With DFT (PBE), we obtain for FeRhAl2 (Fm-3m) (remark: doubtful) a N(E) within ~0.2 eV of E<sub>F</sub> of 0.618 states/eV per atom.
Calculations on ordered InP<sub>0.4</sub>As<sub>0.6</sub> (R3m) with GFN1-xTB (tight binding) yield a mean atomic volume of 27 Å^3/atom.
Calculations on TaTi (Cmmm) ((010) plane strained biaxially by -1%) with PET-OMAD-S (machine-learned potential) yield a mean atomic volume of 17 Å^3/atom.
With DFT (PBEsol), we obtain for ordered Sn<sub>0.375</sub>Si<sub>0.625</sub> (P-43m) (uniaxial strain ε = -1.2% along [111]) a mean atomic volume of 25 Å^3/atom.